We ran DFT-r2SCAN on a Ga atom (with a share of the trapped electrons; neighbours O at 1.87 and 2.03 Å; nearest metal Zn at 2.53 Å; 3.81 Å from the defect) at interstitial H (charge -1; as a hydroxyl; nearest metals Ga at 2.2 Å, Zn at 2.4 Å, In at 2.7 Å, Ga at 2.8 Å and Zn at 2.9 Å) in amorphous InGaZnO4 of low density (5.53 g/cm³) (remark: a learned potential made the glass; metals trap two of the electrons, and in HSE06 such forms are almost never as stable as charge +1; includes a lasting rearrangement of the glass) and found that its additional s electron count in the atom's sphere compared with its defect-free value is 0.29.